## amorphous In-Ga-Zn oxide (In:Ga:Zn = 5:1:3), O atom (of a hydroxyl; neighbours In at 2.21 Å (which has 6 O), In at 2.25 Å (5 O), In at 2.37 Å (6 O); H at 1.000 Å; 1.0 Å from the defect) at interstitial H (charge +1; as a hydroxyl; nearest metals Zn at 2.3 Å, In at 2.6 Å, In at 2.7 Å, In at 2.8 Å and In at 2.9 Å), 1 eV broadening, energy scale calibrated to ZnO's measured peak
r2SCAN with a full core hole results
remark: such values missed their lab check; a learned potential made the glass
oxygen K-edge photoabsorption onset (defined by σ reaching 0.25 Mb): 532.85 eV
center of mass of the O K-edge XAS spectrum between 528 and 548 eV: 539.56 eV
photon energy of the 1st of 3 absorption maxima at the oxygen K edge: 534.0 eV
hν at the 2nd of 3 O K-edge absorption maxima: 536.8 eV
O K-edge XANES peak position (peak 3 of 3): 539.3 eV